Simulation summary

Compound & Symmetry & System & Functional & Result \\
\hline
AlGa2P3 & I-4m2 & at a pressure of 4.5 GPa & PBEsol+D3(BJ) & theoretical E_g^dir 1.616 eV \\
Ca3SbCl3 & Pm-3m & - & G0W0+BSE & RI at 589 nm (incl. excitons) 2.068 \\